We ran PBE0-D3(BJ) on the gas-phase reaction MoF5 → MoF4 + F and found that its Mo-F distance to the leaving ligand in the reactant is 1.863 Å, its total Wiberg-Mayer bond order to the leaving ligand is 0.75, its relaxed force constant of the bond that breaks is 431 N/m, its Bader charge on the leaving ligand in the reactant is -0.62 e and its electronic dissociation energy to unrelaxed fragments is 439 kJ/mol.
We ran PBE0-D3(BJ) on the gas-phase reaction MoF3(OH)2 → MoF2(OH)2 + F and found that its Mo-F distance to the leaving ligand in the reactant is 1.901 Å, its total Wiberg-Mayer bond order to the leaving ligand is 0.65, its relaxed force constant of the bond that breaks is 345 N/m, its Bader charge on the leaving ligand in the reactant is -0.68 e and its electronic dissociation energy to unrelaxed fragments is 485 kJ/mol.